First-principles data

| Compound | Symmetry | Method | Wulff shape elongation | Flatness of the equilibrium crystal shape | Wulff area fraction of the main facet family [%] | Surface energy weighted by Wulff facet area fractions [J/m^2] | 5 nm particle formation energy [eV/atom] | Equilibrium crystal shape (ECS) sphericity Ψ |
|---|---|---|---|---|---|---|---|---|
| Hf₂TiN | No. 71 | DFT (r2SCAN) | 1.03 | 1.06 | 48 | 2.09 | -0.742 | 0.90 |